Calculated properties

cerium substituted on the zirconium site at the 180° domain wall on (010) in ferroelectric Pca2_1 ZrO2 (opposite tetragonal-mode signs in the two domains, no polar-layer offset (locally Pbca), q = 0, defect at nonpolar parent coordinates (0, 0, 0), 54 Å² of DW per defect, DW motion with O crossing the cation plane) was studied in r2SCAN+rVV10 (remark: not checked against measurements), where its activation energy for the domain wall to step through the defect (easier direction) equals 0.712 eV, its energy barrier for the domain wall to step through the defect in the harder direction equals 0.758 eV, its overall migration barrier of the domain wall past the defect in the easier direction equals 0.740 eV, its overall barrier to wall passage through the defect, higher-barrier direction equals 0.758 eV and its ΔE‡ for motion of the undefected domain wall, same area of wall equals 0.656 eV.
C on O's site next to Ta on Hf's site in HfO2 [Pca21] (charge 0, spin 1/2, on the O site with 3 Hf at a mean 2.10 Å, about C1 symmetry, nucleus: Hf with 6 O at 2.04 to 2.27 Å and 1 C at 2.24 Å, 2.24 Å from the atom with the most spin) was studied in r2SCAN on HSE06 geometries (remark: this charge is never the stable one; the electron may be partly the host's own), where its integrated spin magnetization in the atom's Voronoi volume equals 0.003 electrons.
Within r2SCAN ΔSCF on r2SCAN+rVV10 geometries, a C atom (bonded to 3 C) of intact adsorbed Ru(EtCp)2 on bare Ge(100), with buckled dimers (p(2×2)) (coverage 0.78 per nm²) (remark: not checked against measurements; partly dissociated, with a bond stretched by over 18%) is found to have an initial-state part of the C 1s shift (relative to C bonded to 3 C and Ru in gaseous Ru(EtCp)2) of 1.70 eV.
Within HSE06, OH on S's site in free-standing monolayer PdS2 (pentagonal) (remark: such values missed their lab check) is found to have a (1+/0) level relative to the valence band maximum of 0.31 eV, a (1+/0) level's depth below the conduction band minimum of 1.87 eV, a vacuum-aligned ε(+1/0) of -5.89 eV, a (0/1−) level relative to the valence band maximum of 1.38 eV, a (0/1−) level's depth below the conduction band minimum of 0.81 eV and a vacuum-aligned ε(0/-1) of -4.82 eV.
A Ga atom (bonded to 4 O at 1.86 to 1.91 Å) in a-In–Ga–Zn–O with cation ratio In:Ga:Zn = 3:2:1 (defect-free, melt-quenched sample 5) was studied in HSE06 on r2SCAN geometries (remark: such values missed their lab check; a learned potential made the glass), where its gallium-71 quadrupolar coupling C_Q equals 13.3 MHz.
Within r2SCAN, NbAl3 [I4/mmm] (D022 structure, under a constant hydrostatic pressure of 4 GPa, in tension along [001], other stresses relaxed, stress and strain counted from the hydrostatic state) (remark: past the first instability in r2SCAN) is found to have a bond length d of the most stretched Al–Al pair at a tensile strain of 17.5% of 3.118 Å, a bond length d of the most stretched Al–Al pair at a tensile strain of 20% of 3.158 Å, a bond length d of the most stretched Al–Al pair at a tensile strain of 22.5% of 3.200 Å, a bond length d of the most stretched Al–Al pair at a tensile strain of 25% of 3.242 Å, a bond length d of the most stretched Al–Al pair at a tensile strain of 27.5% of 3.284 Å and a bond length d of the most stretched Al–Al pair at a tensile strain of 30% of 3.326 Å.
O on As's site in zinc-blende GaAs [F-43m] (net spin 0 μB at charge +1 and 1 μB at charge 0) was studied in HISS (remark: one charge is never the lowest (negative U); such values missed their lab check), where its vertical emission energy for recombination of a conduction band electron with the defect in charge state +1 equals 0.12 eV, its vertical photoionization energy for electron emission from charge state 0 equals 0.99 eV, its Eem for hole capture at q = 0 (vertical, if radiative) equals 0.73 eV and its vertical hole photoionization energy of the defect in charge state +1 equals 1.60 eV.
GaAlAs2 (space group P-4m2) with 12.5% of the Ga atoms replaced by Si (1.4×10²¹ cm⁻³) (ordered alloy, neutral dopants in a periodic supercell, undoped r2SCAN lattice parameters, without SOC) was studied in LAK on r2SCAN geometries (remark: the same calculation in HSE06 missed its lab check; the sampled k-points may miss some valleys), where its blue shift of the absorption edge of the undoped host at the same electron concentration in jellium equals 0.366 eV, its optical effective mass of the undoped host with the same number of electrons added in a jellium background equals 0.386 mₑ and its unscreened Drude plasma energy with the dopants replaced by jellium at the same free-electron density equals 2.21 eV.
Within r2SCAN with HSE06 band edges + a polaron self-interaction correction, a K-for-Sc substitution (KSc) in cubic Sc2O3 (8a site, CN = 6 (O), d_avg = 2.12 Å) is found to have a zero-phonon line (ZPL) for electron capture at q = -1 of 4.31 eV, a Franck–Condon shift for electron capture at charge -1 of 1.18 eV, a mean phonon energy of the q → q − 1 electron-capture transition with q = -1 of 62 meV, a lower-bound estimate of the Huang–Rhys parameter S for electron trapping in charge state -1 of 19.0, a classical barrier height Eb for radiationless electron capture at defect charge -1 of 2.07 eV and a luminescence band width at 300 K for capture of an electron by the defect with charge -1 of 0.70 eV.
Within HSE06, monoclinic (P21/c) HfO2 with Y on 3.12% of cation sites and H on 1.56% of anion sites (stress-free, Hf31YO63H SQS supercell, one configuration) (remark: not checked against measurements) is found to have a tr(ε∞)/3 of 4.25.
A free-standing [100] nanowire (d = 0.83 nm) of Al2Au [Fm-3m] (longitudinal transport at 300 K, one 18-atom Al12Au6 unit per period) was studied in r2SCAN (remark: not checked against measurements), where its ballistic conductance at E − EF = -0.2 eV equals 3.90 G₀, its ballistic conductance at E − EF = -0.1 eV equals 3.87 G₀, its ballistic conductance at E − EF = +0.1 eV equals 4.77 G₀ and its ballistic conductance at E − EF = +0.2 eV equals 6.09 G₀.
Within r2SCAN, a Si dangling bond (backed by two Si and one O) with added NH2 near the interface of SiO2 on Si0.75Ge0.25(001) strained to Si (0.8 Å into the Si0.75Ge0.25 from interface 2) (remark: one site in one model; its depth differs with its charge; this method missed its lab check) is found to have a N–H interatomic distance, q = 0 of 1.009 Å, a harmonic N-H bond-stretching frequency, q = 0 of 3559 cm⁻¹, an anharmonic N-H stretch vibration wavenumber, q = 0 of 3407 cm⁻¹, a harmonic N-D stretch wavenumber at charge state 0 of 2600 cm⁻¹ and a ν_anh(N-D), charge 0 of 2519 cm⁻¹.
Within r2SCAN on r2SCAN+rVV10 geometries, one H2 molecule in amorphous phase of Zr2Al2O7 (at one cell's bottleneck, in a ring of 3 Al, 1 Zr and 4 O atoms, centred 1.64 Å from the nearest atom of the undisturbed glass, closest contact H to O 1.76 Å) (remark: not checked against measurements; a learned potential made the glass; for the intact gas, which may also react with the glass; a lower path may be missing) is found to have an Ea for permeation (highest transition state on the easiest route through the glass vs. the free gas) of 2.34 eV and a diffusion barrier (highest point on the lowest-barrier path through the glass, relative to the lowest-energy site) of 2.10 eV.
C on O's site next to Y on Hf's site in HfZrO4 [Pc] (polar orthorhombic phase, Hf and Zr in alternate (001) planes, charge +1, on the O site with 2 Zr at 2.04 to 2.16 Å and 1 Hf at 2.13 Å) was studied in r2SCAN, where its Bader charge of one O atom 2.8 Å from the defect center (lower value of the 2 types at that distance) equals -1.35 e, its Bader charge on a single O atom at 2.8 Å from the defect centre, the higher of 2 distinct values there equals -1.22 e, its q_Bader(O) for one atom 2.9 Å from the defect center equals -1.33 e, its q_Bader(O) for one atom 3.0 Å from the defect center equals -1.33 e, its mean Bader charge per atom for 2 O atoms lying 3.3 Å from the defect center equals -1.33 e and its q_Bader(O) for one atom 3.6 Å from the defect center equals -1.35 e.
A B-for-Si substitution neighboring a S-for-C substitution (BSi–SC) in 4H-SiC (4H, charge state 0, spin 1/2, hh configuration on C and Si sites, near-Cs symmetry) was studied in PBEsol on HSE06 geometries (remark: the cell is far too small for this state; sensitive to the k-mesh), where its total net spin on boron atoms equals 0.00 electrons, its total net spin on carbon atoms equals 0.28 electrons, its total net spin on sulfur atoms equals 0.02 electrons and its total net spin on silicon atoms equals 0.70 electrons.
thermal ALD of Ti5Si3 on Si/Ti-terminated Ti5Si3(0001) from Ti(N(CH3)2)2Cl2, then SiCl4, then H2 (doses: 10 Pa for 2 s then 100 Pa for 10 s then 100 Pa for 10 s, with 5 s purges) was studied in a mean-field microkinetic model on r2SCAN+rVV10//rev-vdW-DF2 (worse than guessing on published processes) (remark: this model missed its lab check; growth from the precursor alone may be false; the model has no sink for the precursor's carbon, so any that stays limits growth; some by-products' volatility is assumed; no growth of Ti5Si3; that may be false, as this functional puts deposition too far uphill; not yet steady), where its net Si growth per cycle at 200 °C equals -0.0071 atoms/nm² and its net Ti growth per cycle at 200 °C equals -0.011 atoms/nm².
Within binary-encounter-Bethe (BEB) theory on Hartree-Fock orbitals with an ωB97M-V threshold, gaseous AsH2(NiPr2) (name: (diisopropylamino)arsine) (remark: not checked against measurements) is found to have a total electron impact ionisation cross-section at 50 eV of 21.4 Å², a total electron impact ionisation cross-section at 70 eV of 22.6 Å², a total electron impact ionisation cross-section at 100 eV of 21.9 Å², a total electron impact ionisation cross-section at 200 eV of 17.2 Å², a total electron impact ionisation cross-section at 500 eV of 9.96 Å² and a total electron impact ionisation cross-section at 1000 eV of 6.01 Å².
Within r2SCAN, V_Si near the Si4O5N2/Si(001) interface (0.6 Å from interface 2 into the Si, bonds to 2 O and 2 Si) (remark: one site in one model; one charge is only metastable; includes a wider rearrangement of the stack; the carrier is trapped on other atoms nearby; the same calculation in HSE06 missed its lab check) is found to have a (+1/0) charge transition level above the Si VBM of -0.80 eV.
aqueous In–O hydrolysis (cluster: In(OH)2(H2O)-OIn(OH)2(H2O), model for: In2O3, reagent: H2O, assisting species: NH3) (3 more waters included explicitly, 1 mol dm⁻³ etchant, proceeds by hydrolysis) was studied in PBE0-D3(BJ)/SMD//B3LYP-D4 (remark: this method missed its lab check; the change with temperature is unreliable; rough, as its top isn't a saddle; the metal has fewer neighbors than in many solids, so may react far more easily than its film; the metal may hold too few waters; ωB97M-V's barriers on metals are below measured ones; forms with a further bridge, which can be much lower, were left out), where its log10 of the pseudo-first-order Eyring rate constant per bond in s⁻¹ at 80 °C and 1 mol/L etchant equals 8.4.
A surface Ti atom (bonded to 5 O, and to O of the adsorbate; 1.6 Å below the adsorbate-free surface's top heavy atom) beside the adsorbed product of the step O-Ti(C5Me5)(OMe)2* + H2O → O-Ti(C5Me5)(OH)(OMe)* + MeOH (earlier: Ti(C5Me5)(OMe)3 binds at O-H and loses OMe as MeOH) on hydroxylated anatase TiO2(001), with 4.7 terminal OH per nm² (coverage 0.78 per nm²) was studied in PBEsol ΔSCF on r2SCAN+rVV10 geometries (remark: its lab check passed, but had no case like this; the real surface's full reconstruction is left out; its calibration, in a metal, may not carry over; the product may have lower forms; less sure, as electrons probably drifted into a level that the hole pulls down; less sure for a transition metal in a compound), where its Ti 2p3/2 core ionization energy (relative to the vacuum level of the surface with no adsorbate, calibrated using one experimental peak) equals 463.09 eV.
Ta(N(CH3)2)5(g) + H2O2(g) → Ta(N(CH3)2)4(OOH)(g) + HN(CH3)2(g) was studied in PW6B95-D3(BJ)//ωB97X-D3(BJ) (remark: the same calculation in ωB97M-V missed its lab check on transition metals' reaction enthalpies), where its reaction enthalpy ΔHr (298 K) equals -69.4 kJ/mol.
Within HSE06//r2SCAN+rVV10, the removal of one surface atom as NH3(g) on GaN(10-10) with 8.1 × 10¹⁴ HF cm⁻² adsorbed, terminated by one F on each top Ga and one H on each top N (periodic surface cell, 0.99 nm² in area) (remark: not checked against measurements; a rebuilt layer, which a real surface needn't reach; an upper bound) is found to have an energy of removal at the most favourable site found, using surface ligands where any are needed of 1.45 eV.
An Y-for-Al substitution neighboring a Zn-for-Al substitution (YAl–ZnAl) in α-Al2O3 [R-3c] (global-minimum configuration found for each charge state) was studied in r2SCAN (remark: not checked against measurements), where its lowest principal elastic dipole moment at charge -1 and EF = Ev (positive sign: defect expands the lattice) equals 19.6 eV, its middle eigenvalue of the elastic dipole tensor, charge state -1, EF at the valence band maximum (positive for lattice expansion) equals 34.7 eV and its maximum eigenvalue of the elastic dipole tensor Pij for q = -1 and EF = E_VBM (positive = expansive) equals 39.2 eV.
interstitial O near SiO2 on polar Al0.25Ga0.75N faces (5.1 Å into the Al0.25Ga0.75N from interface 2, the N face, (000-1), of Al0.25Ga0.75N against SiO2, bonded to 2 Al + 2 Ga at charge +2, bonded to 3 Al at charge -2) was studied in HISS (remark: one site in one model; shallow levels aren't counted; includes a wider rearrangement of the stack; the defect moves or rebonds away from this site), where its stable defect charge at EF − EV = 0, with EV that of Al0.25Ga0.75N equals 2 e and its stable charge state at the CBM of Al0.25Ga0.75N equals -2 e.
An O atom (bonded to 1 Ga and 3 Zn; 3.04 Å from the defect) at interstitial H (charge -1; as H on metal; nearest metals Zn at 1.7 Å, Zn at 1.9 Å, Zn at 2.0 Å, Zn at 3.1 Å and Zn at 3.4 Å) in a-In–Ga–Zn–O with cation ratio In:Ga:Zn = 1:3:6 was studied in r2SCAN (remark: not checked against measurements; a learned potential made the glass; usually not the lowest form at this charge; includes a lasting rearrangement of the glass; without the cell's charged background, about 0.2 eV higher per unit of positive charge; with the core hole its sign may differ), where its initial-state oxygen 1s core-electron binding energy minus its mean value in the film without defects equals 0.31 eV and its defect-induced initial-state shift in the O 1s binding energy of the same atom equals 0.24 eV.
the Sn(CH3)4 + CH3CH2OH → Sn(CH3CH2O)(CH3)3 + CH4 protolysis transition state in the gas phase (on the S = 0 spin surface) was studied in ωB97X-D3(BJ), where its bond-forming H···C distance equals 1.46 Å and its BO_Mayer(H–C) of the forming bond equals 0.45.
Within ωB97M-V//ωB97X-D3(BJ), the gas-phase dissociation V(SiMe3)Cl3 → VCl3 + SiMe3 (remark: not checked against measurements) is found to have an energy required to break the bond at T = 0 K of 1.74 eV.
the aqueous equilibrium [Ce(H2O)8]³⁺ + P2O7⁴⁻ ⇌ [Ce(P2O7)(H2O)6]⁻ + 2 H2O (ligand, in any protonation state: pyrophosphate) was studied in ωB97M-V/SMD//B3LYP-D4 with 12 explicit outer waters (remark: this method missed its lab check; the method's mean absolute error on like measurements is 2.5 log units), where its binding constant expressed as log10 K at 25 °C equals 14.8 and its standard Gibbs free energy of reaction at 25 °C equals -84.4 kJ/mol.
The metal atom (of those within 4 Å) whose 1s level changes most at an O vacancy (charge +2) in a-GaZnO (Ga:Zn = 1:5) was studied in HSE06 on r2SCAN geometries (remark: such values missed their lab check; a learned potential made the glass; some sites include a lasting rearrangement of the glass), where its mean abs(C_Q) of ⁶⁷Zn for 25 sites with Zn as that atom equals 50.0 MHz, its lower end of the range of ⁶⁷Zn C_Q magnitudes across 25 sites occupied by zinc equals 17.8 MHz, its maximum magnitude of the ⁶⁷Zn quadrupolar coupling constant C_Q over 25 sites where that atom is Zn equals 68.4 MHz, its ⁶⁷Zn NQCC (C_Q) magnitude scatter (1σ, N = 25 Zn sites) equals 11.3 MHz, its ⁶⁷Zn quadrupole coupling constant magnitude C_Q averaged over the 18 sites where the ⁶⁷Zn bonds to 3 O equals 53.2 MHz and its ⁶⁷Zn quadrupole coupling constant magnitude C_Q averaged over the 5 sites where the ⁶⁷Zn bonds to 4 O equals 31.3 MHz.
Within RPBE//r2SCAN+rVV10, the reaction O-Ti(OiPr)3* + H2O → O-Ti(OH)(OiPr)2* + iPrOH (co-reactant's ligand exchange; following O-H* + Ti(OiPr)4 → O-Ti(OiPr)3* + iPrOH; the grafted Ti is bonded to two O and one OH of the surface) on amorphous Ta2O5 with 4.7 OH groups per square nanometer (slab model with a 1.27 nm² lateral cell) (remark: not checked against measurements; one patch of a glass that a learned potential made) is found to have an adsorption energy before reaction (negative if bound) of -0.18 eV, a reaction energy after desorption of the gaseous product, relative to the separated reactants of 0.00 eV, a best-site reaction energy including product desorption, from separated reactants to separated products (best of the sites found) of -0.40 eV, a reaction energy from separated reactants to adsorbed products, before desorption of 0.16 eV and a desorption energy of the volatile product of -0.16 eV.
Within r2SCAN, a Si-for-In substitution neighboring the H interstitial (Si_In–H_i) in CuAu-I ordered In0.5Ga0.5As (0 charge state, (001) monolayer superlattice of In and Ga planes approximating the largely random alloy) (remark: such values missed their lab check, which had only other elements; one k-point can split like atoms by about 0.3 eV) is found to have an initial-state ΔBE(In 3d) vs. defect-free crystal (single atom at r = 3.1 Å from defect center) of -0.03 eV, an average change in gallium 2p binding energy from its perfect-crystal value for 2 atoms 3.1 Å from the defect center (initial-state approximation) of 0.02 eV, an average change in gallium 2p binding energy from its perfect-crystal value for 4 atoms 4.4 Å from the defect center (initial-state approximation) of 0.07 eV and an average change in indium 3d binding energy from its perfect-crystal value for 2 atoms 4.4 Å from the defect center (initial-state approximation) of 0.07 eV.
An O atom (bonded to 4 Ga; 3.75 Å from the defect) at an O vacancy (charge 0; the missing O was bonded to 3 Ga; nearest metals Ga at 1.6 Å, Ga at 1.7 Å, Ga at 1.8 Å, Ga at 3.2 Å and Ga at 3.4 Å) in amorphous Ga2O3 was studied in r2SCAN (remark: such values missed their lab check; a learned potential made the glass), where its ¹⁷O QCC (C_Q) equals 2.48 MHz and its EFG asymmetry parameter η equals 0.79.